Simulation summary

scalar-relativistic CCSD(T) predicts that the Ne + Ge system (two neutral atoms in free space) (lowest-energy electronic solution found, vs. two non-interacting atoms) (remark: not checked against measurements) has an interaction energy ΔE_int at 0.45 Å of 876.7 eV, an interaction energy ΔE_int at 0.5 Å of 645.4 eV, an interaction energy ΔE_int at 0.6 Å of 373.4 eV, an interaction energy ΔE_int at 0.8 Å of 138.5 eV, an interaction energy ΔE_int at 0.9 Å of 82.48 eV and an interaction energy ΔE_int at 1 Å of 49.40 eV.

HSE06 at r²SCAN's lattice gives C on O's site next to Ga on Al's site in α-Al2O3 [R-3c] (charge -2, C1 symmetry, local vibrational mode: the 2nd highest of 2) (remark: its lab check passed, but had no case like this; the structure may be metastable in r2SCAN; may lie within the host's longitudinal optical band) a harmonic vibrational frequency of 909 cm⁻¹.

ωB97M-V/C-PCM//B3LYP-D4 with no outer waters predicts that the displacement of 2 H₂O from aqueous [Cu(C₃H₂O₄)(H₂O)₃] by C₃H₂O₄²⁻ to form [Cu(C₃H₂O₄)₂(H₂O)]²⁻ (ligand, in any protonation state: malonate) (remark: the same calculation in ωB97M-V/SMD missed its lab check) has a log10 of the association constant at 25 °C of 17.5.

RPBE//r²SCAN+rVV10 predicts that the reaction GeH4(g) → GeH3* + H* (dissociative adsorption) at the two atoms of the upper terrace's last dimer (bare Si and bare Si) on otherwise hydrogen-covered silicon (001)-(2×1) surface with SB steps in the rebonded configuration (slab model with a 4.73 nm² lateral cell) (remark: r2SCAN+rVV10 missed its lab check on barriers) has an Ea from the adsorbed state of 0.28 eV, a transition-state energy relative to the separated reactants of 0.34 eV, a ΔE‡_rev of 2.26 eV and an overall energy barrier (largest rise from any state to a later one) of 0.34 eV.

rev-vdW-DF2 gives an ordered monolayer of the phosphonic acid C18H39O3P (R-PO(OH)2 → RPO3* + H2, R = octadecyl) on adsorbate-free W(110) surface (coverage 3.54 molecules nm⁻², 1 per surface cell) (remark: not checked against measurements) a monolayer formation energy per molecule from the uncoated substrate and the vapor (negative values favorable) of -4.79 eV, an area-normalized reaction energy with respect to the uncoated substrate and the vapor (negative values favorable) of -17.0 eV/nm² and a work function Φ of the uncoated substrate of 5.07 eV.

r²SCAN gives lanthanum-site copper (Cu_La) in hexagonal lanthana (energetically preferred configuration in each charge state) (remark: not checked against measurements) a defect relaxation volume in charge state -1 at EF = E_VBM of -4.7 Å^3 and a relaxation volume for q = -1, EF at the CBM of -5.0 Å^3.

r²SCAN predicts that an O atom (neighbours In at 2.15 Å (which has 6 O), In at 2.18 Å (5 O), In at 2.21 Å (5 O), In at 2.26 Å (5 O), Zn at 2.47 Å (4 O); 2.55 Å from the defect) at interstitial H (charge -1; as H on metal; nearest metals Zn at 1.7 Å, In at 1.9 Å, Zn at 2.9 Å, In at 2.9 Å and In at 3.4 Å) in low-density a-InGaZnO₄ model with ρ = 5.53 g·cm⁻³ (remark: such values missed their lab check; a learned potential made the glass; usually not the lowest form at this charge) has a NQCC C_Q for ¹⁷O of -0.56 MHz and a η (EFG) of 0.42.

scalar-relativistic CCSD(T) gives the C + Co system (two neutral atoms in free space) (lowest-energy electronic solution found, vs. two non-interacting atoms) (remark: not checked against measurements) an interaction energy ΔE_int at 0.1 Å of 11471.1 eV, an interaction energy ΔE_int at 0.125 Å of 7986.5 eV, an interaction energy ΔE_int at 0.15 Å of 5808.7 eV, an interaction energy ΔE_int at 0.2 Å of 3312.8 eV, an interaction energy ΔE_int at 0.25 Å of 2033.9 eV and an interaction energy ΔE_int at 0.3 Å of 1330.8 eV.

HSE06 on r²SCAN geometries gives interstitial Mo in a-Si:H with 10 at.% H (midgap Fermi level) (remark: not checked against measurements; a learned potential made the glass; no lower charge was tried) a most stable charge state of 0.00 e.

scalar-relativistic r²SCAN gives the I + Au system (two neutral atoms in free space) (lowest state found, impact parameter b = 0, vs. Ecm) (remark: not checked against measurements) a turning-point distance for a collision energy of 1000 eV of 0.774 angstrom and a turning-point distance for a collision energy of 3000 eV of 0.570 angstrom.

HISS predicts that an N vacancy near the interface of SiO2 on GaN(1-100) (3.4 Å into the GaN from interface 2, at a site bonded to 4 Ga) (remark: one site in one model; a metastable level in HSE06; the same calculation in HSE06 missed its lab check) has a Fermi level position above the GaN VBM where the stable charge state changes between +3 and +2 of 0.97 eV and a Fermi level position above the GaN VBM where the stable charge state changes between +2 and +1 of 0.87 eV.

r²SCAN+rVV10 gives the reaction O-H* + AlMe2(OiPr) → O-AlMe(OiPr)* + CH4 (AlMe2(OiPr) = isopropoxodimethylaluminium) on amorphous SiO₂ with 4.1 OH/nm² (1.45 nm² of surface per supercell) (remark: not checked against measurements; one patch of a glass that a learned potential made; the slab has a lower form) a reaction energy including product desorption, relative to the separated reactants of -3.22 eV.